First-principles data

According to ωB97M-V/SMD//B3LYP-D4 with no outer waters, [TiO(C6H5O3)(OH)3]²⁻ in aqueous solution (distorted octahedral, singlet, ligand bound by 1 carbonyl O and 1 phenolic O; ligand, in any protonation state: maltolate) has an ε_HOMO of -7.863 eV, a lowest virtual orbital energy εL (possibly a diffuse state) of 0.869 eV, a ΔE_solv (continuum model) of -950.7 kJ mol⁻¹ and a dipole moment in the center-of-mass frame of 26.56 D.
According to r2SCAN-D4//ωB97X-D3(BJ), the gas-phase ion-pair formation e⁻ + VO(OEt)3 → V(OEt)3⁺ + O⁻ + e⁻ (remark: not checked against measurements) has a thermodynamic threshold energy at 0 K of 11.31 eV.
At the BEEF-vdW on rev-vdW-DF2 geometries level, an ordered monolayer of the phosphonic acid C18H39O3P (R-PO(OH)2 → RPO3H* + ½ H2, R = octadecyl) on clean Co(0001) (3.81 molecules per square nanometre, with 1 in the computational cell) (remark: this kind of calculation missed its lab check; such changes were mostly too negative) shows a Φ_coated − Φ_uncoated of -1.34 eV.
According to DFT-PBEsol, the band of the symmetric Mo-F stretch of F bonded to Mo (one mode per cell) at the reacting site before the step O-H* + (O)2MoF4* → (O)3MoF3* + HF (earlier: MoF6 binds at O-H and loses F as HF, then the grafted group loses F as HF to another O-H) on hydroxyl-terminated α-Al2O3(0001) (15.3 μ-OH/nm²) (1.4 nm² surface cell) (remark: not checked against measurements; less sure, as it couples to atoms that were held; rough, from few k-points) has an IIR per cell (in-plane, x + y) of 54 km/mol.
At the r2SCAN with semicore states level, a Ga atom (bonded to 4 O at 1.78 to 1.91 Å) in amorphous ternary oxide containing gallium and zinc in a mole ratio of 2 to 1 (quenched structure 7, no defects) (remark: such values missed their lab check; a learned potential made the glass) shows a ⁷¹Ga quadrupole coupling C_Q (eQV_zz/h) of 22.0 MHz.
At the RPBE level, a Ge dangling bond back-bonded to three Ge atoms near the GeO2/Ge(001) interface (1.5 Å into the Ge from interface 2, total charge 0, reaction: Ge-H + H′2 → Ge-H′ + HH′) (remark: one path at one site in one model; not checked against measurements) shows a forward activation energy of 1.66 eV, a reverse activation energy of 1.64 eV and a reaction energy of 0.02 eV.
According to LAK on r2SCAN geometries, wz-CdSe (P6_3mc) with 2.78% Br substitution on the Se sublattice, 4.9×10²⁰ cm⁻³ (neutral dopants in a periodic supercell, lattice constants fixed at the undoped r2SCAN+rVV10 values, without SOC) (remark: not checked against measurements) has a height of the Fermi level above the conduction band bottom of 1.001 eV.
At the optB88-vdW//rev-vdW-DF2 level, the reaction TiCl4(g) + 12 SiH2I2(g) → TiSi2(s) + 6 SiI4(g) + 4 SiH3Cl(g) + 6 H2(g), per TiCl4 consumed (remark: this method missed its lab check, putting depositions too far uphill) shows a ΔEel for the reaction of 0.19 eV, a Gibbs free energy of reaction at 200 °C and 1 bar partial pressure of each gas of -0.50 eV, a Gibbs free energy of reaction at 300 °C and 1 bar partial pressure of each gas of -0.62 eV and a Gibbs free energy of reaction at 400 °C and 1 bar partial pressure of each gas of -0.74 eV.
According to LAK with a full core hole on r2SCAN geometries, an O atom (neighbours In at 2.11 Å (which has 5 O), In at 2.20 Å (6 O), In at 2.24 Å (6 O), In at 2.27 Å (6 O)) in amorphous In-Ga-Zn-O (In:Ga:Zn = 10:1:1) (defect-free, melt-quenched sample 5, broadened by 1 eV, energy scale aligned to the experimental peak of ZnO) (remark: such values missed their lab check; a learned potential made the glass) has an oxygen K-edge photoabsorption onset (defined by σ reaching 0.25 Mb) of 531.71 eV, an O K-edge XAS centroid (528–548 eV) of 538.26 eV, an E_peak (O K-edge XAS, peak 1 of 3) of 533.3 eV, a hν at the 2nd of 3 O K-edge absorption maxima of 535.1 eV and an O K-edge absorption peak energy (3rd of 3 peaks) of 536.9 eV.
According to r2SCAN on HSE06 geometries, a defect pair of a S-on-N substitution and a Li-on-Ga substitution in gallium nitride (charge 0, spin 1/2, about Cs symmetry, nucleus: N with 3 Ga at 1.94 to 1.97 Å and 1 Li at 2.23 Å, with the most spin) (remark: in a test radical the isotropic part was over 25% off the all-electron value) has an isotropic hyperfine parameter A_iso of ¹⁴N of 48.3 MHz and a dipolar hyperfine coupling T of ¹⁴N (A∥ = A_iso + 2T) of 33.4 MHz.
According to rev-vdW-DF2, an adatom of oxygen on the Al3Ta(110) surface terminated by aluminum atoms (lowest-energy site at a coverage of 1.4 O/nm²) has a nearest O–Ta separation of 2.32 angstrom.
At the RPBE on r2SCAN+rVV10 geometries level, lone cadmium atom on a free-standing one-layer GaSe membrane with one missing Se atom in the top face (remark: the same calculation in r2SCAN+rVV10 missed its lab check) shows an ETS − E_free atom for penetration through the sheet of 1.73 eV and an ETS for penetration vs. adatom on the pristine sheet of 1.58 eV.